Q: What does hybrid DFT (HSE06) give for Cu on Mo's site in 2H-MoS2 in P63/mmc (remark: this charge state isn't settled)?
A: The Cu–S nearest-neighbour bond length for charge 0 is 2.30 Å, the Cu off-site displacement, q = 0 is 0.38 Å, the Cu–S nearest-neighbour bond length for charge -1 is 2.29 Å, the Cu off-site displacement, q = -1 is 0.41 Å, the Cu–S nearest-neighbour bond length for charge -2 is 2.28 Å and the Cu off-site displacement, q = -2 is 0.46 Å.

Q: What does r2SCAN+rVV10 give for Cu<sub>Cd</sub> in wurtzite CdS in P6<sub>3</sub>mc, no. 186?
A: The Cu–S nearest-neighbour bond length for charge 0 is 2.32 Å and the Cu off-site displacement, q = 0 is 0.02 Å.